DFT results

The (Mg_Si–N_O) defect complex in alpha-quartz SiO2 (charge +1, C1 symmetry, local vibrational mode: the only one, mainly a stretch of O-N) was studied in HSE06 at r²SCAN's lattice (remark: its lab check passed, but had no case like this), where its harmonic wavenumber equals 1569 cm-1.

Within DFT (PBEsol), the band of the bend of OH bonded to two Al (the 2nd highest in wavenumber of 3 such; 2 modes per cell) at the reacting site before the step O-H* + SiMe2(NMe2)2 → O-SiMe2(NMe2)* + HNMe2 on OH-terminated α-Al2O3(0001) with 15.3 bridging OH nm⁻² (cell area 1.4 nm²) (remark: such values missed their lab check in r2SCAN+rVV10; less sure, as it couples to atoms that were held) is found to have a harmonic wavenumber (intensity-weighted mean) of 779 cm-1.

Within r²SCAN+rVV10, the band of the antisymmetric C-H stretch of CH3 bonded to Si (2 modes per cell) at the reacting site after the step SiH3CH3(g) → SiH2CH3* + H* (at neighbouring atoms of two dimers in one row (bare Si and bare Ge)) on clean, 2×1-reconstructed (001) face of silicon (cell area 2.4 nm²) (remark: the product may have lower forms) is found to have a harmonic wavenumber (intensity-weighted mean) of 3102 cm-1, an anharmonic wavenumber (Morse estimate) of 2973 cm-1 and a harmonic wavenumber with D in place of H of 2295 cm-1.

The band of the twist of NH2 bonded to two Si (mixed with the Mo-N stretch of N bonded to Mo and Si; the higher in wavenumber of 2 such; one mode per cell) at the reacting site after the step N-MoF5* + N2H4 → N-MoF4(NHNH2)* + HF (earlier: MoF6 binds at N-H and loses F as HF; one surface proton had also moved) on β-Si3N4(0001) with surface densities of 6.0 nm⁻² for NH2 and 6.0 nm⁻² for NH (cell area 1.5 nm²) was studied in rev-vdW-DF2 (remark: such values missed their lab check in r2SCAN+rVV10; the product may have lower forms), where its harmonic wavenumber equals 1109 cm-1.

Within r2SCAN meta-GGA, P_Hf in m-HfO2 (charge -1, C1 symmetry, local vibrational mode: the only one) (remark: its lab check passed, but had no case like this; may lie within the host's longitudinal optical band) is found to have a harmonic wavenumber of 843 cm-1.

Within DFT (PBEsol), the band of the rock of CH3 bonded to N (mixed with the Hf-N stretch of N bonded to two C and Hf; the 3rd highest in wavenumber of 3 such; one mode per cell) at the reacting site after the step N-H* + Hf(NMe2)4 → N-Hf(NMe2)3* + HNMe2 on AlN(10-10) with NH2 and H coadsorbed one per site on all first-layer Al and N atoms respectively (cell area 0.9 nm²) (remark: the product may have lower forms) is found to have a harmonic wavenumber of 514 cm-1.

Within r2SCAN meta-GGA, C on O's site next to N on O's site in β-Ga2O3 in C2/m (charge -1, at a 3-fold site of O, C1 but nearly Cs symmetry, local vibrational mode: the 2nd highest of 2, shared by the defect's C and N) (remark: its lab check passed, but had no case like this; may lie within the host's longitudinal optical band) is found to have a harmonic wavenumber of 819 cm-1.

The (Al_C–H_i) defect complex in cubic diamond (C) (charge 0, Cs symmetry, local vibrational mode: the highest of 2, an asymmetric C-H-Al stretch) was studied in PBEsol at r²SCAN's lattice, where its harmonic wavenumber equals 2542 cm-1.

gaseous SeOF (name: fluorooxoselenium) was studied in ωB97X-D3(BJ), where its harmonic wavenumber (mode 1 of 3 in ascending order) equals 308 cm-1, its harmonic wavenumber (mode 2 of 3 in ascending order) equals 668 cm-1 and its harmonic wavenumber (mode 3 of 3 in ascending order) equals 1022 cm-1.

Within DFT (PBEsol), the band of the Si-H stretch of SiH bonded to two C and Si (2 modes per cell) at the reacting site before the step CH3(g) + H* → CH4(g) (at a surface Si atom) on H-covered 3C-SiC(001)-2×1 (cell area 1.5 nm²) is found to have a harmonic wavenumber (intensity-weighted mean) of 2125 cm-1.

Within rev-vdW-DF2, the band of the skeletal bend at B bonded to two F and Ru (the higher in wavenumber of 2 such; one mode per cell) at the reacting site before the step F* + BF2* → BF3 (earlier: BF3 dissociates at its bond to F) on pristine Ru(0001) slab (cell area 1.0 nm²) (remark: such values missed their lab check in r2SCAN+rVV10) is found to have a harmonic wavenumber of 545 cm-1.

Within DFT (PBEsol), the band of the Hf-Cl stretch of Cl bonded to Hf (the higher in wavenumber of 2 such; one mode per cell) at the reacting site after the step HfCl4 → HfCl3* + Cl* on bare GaAs(110) (cell area 1.4 nm²) (remark: the product may have lower forms) is found to have a harmonic wavenumber of 404 cm-1.

Within r²SCAN+rVV10, the band of the Ge-H stretch of GeH bonded to three Ge (one mode per cell) at the reacting site after the step O-H* + MoO2Cl2 → O-MoO2Cl* + HCl on Ge(100)-(2×1), with one OH and one H on each dimer, and every OH on the same side of the row (1.3 nm² cell) (remark: the product may have lower forms) is found to have a harmonic wavenumber of 2096 cm-1, an anharmonic wavenumber (Morse estimate) of 2017 cm-1 and a harmonic wavenumber with D in place of H of 1493 cm-1.

Within ωB97X-D3(BJ), gaseous MoFCl⁺ (quartet, cation of: chlorofluoromolybdenum) is found to have a harmonic wavenumber (mode 1 of 3 in ascending order) of 126 cm-1, a harmonic wavenumber (mode 2 of 3 in ascending order) of 496 cm-1 and a harmonic wavenumber (mode 3 of 3 in ascending order) of 776 cm-1.

Within r2SCAN meta-GGA, a vacancy of O next to interstitial H in monoclinic ZrO2 in P21/c (charge -1, at a 4-fold site of O, C1 symmetry, local vibrational mode: the 2nd highest of 2) (remark: the structure may be metastable in r2SCAN) is found to have a harmonic wavenumber of 1078 cm-1, a harmonic wavenumber (72-site cell, one k-point) of 1070 cm-1 and a harmonic wavenumber (¹⁸O in place of ¹⁶O at an O 2.32 Å from the defect's H) of 1077 cm-1.

Within r2SCAN meta-GGA, the (Ca_Ga–Li_Ga) defect complex in wurtzite GaN in P6_3mc, No. 186 (charge -2, Cs symmetry, local vibrational mode: the 2nd highest of 5 found about its light atoms, mainly a stretch of N-Li, in a phonon gap) (remark: its lab check passed, but had no case like this; the defect has a further local mode, which wasn't calculated; further local modes may be missing) is found to have a harmonic wavenumber of 476 cm-1, a harmonic wavenumber (⁶Li in place of ⁷Li at the defect's Li) of 489 cm-1 and a harmonic wavenumber (¹⁵N in place of ¹⁴N at an N 2.04 Å from the defect's Li) of 469 cm-1.

gaseous PtO2⁻ (doublet, anion of: platinum dioxide) was studied in ωB97X-D3(BJ), where its harmonic wavenumber (mode 1 of 3 in ascending order) equals 63 cm-1, its harmonic wavenumber (mode 2 of 3 in ascending order) equals 927 cm-1 and its harmonic wavenumber (mode 3 of 3 in ascending order) equals 938 cm-1.

The (C_O–W_In) defect complex in bixbyite In2O3 in Ia-3, No. 206 (charge +3, C1 symmetry, further mode above the host's phonon bands: the only one, largest on an O with 1 W, 3 In and 2 O as neighbours) was studied in r2SCAN meta-GGA, where its harmonic wavenumber equals 676 cm-1.

P on Se's site next to a vacancy of Se in 2H-WSe2 in P63/mmc (2H polytype, at the measured lattice, charge 0, C3v symmetry, local vibrational mode: the 2nd highest of 2, 2-fold degenerate) was studied in RPBE, where its harmonic wavenumber equals 366 cm-1.

Within HSE06 at r²SCAN's lattice, a vacancy of O next to interstitial H in HfSiO4 in I41/amd (charge -3, C1 symmetry, local vibrational mode: the highest of 2, mainly a stretch of Hf-H) is found to have a harmonic wavenumber of 1709 cm-1.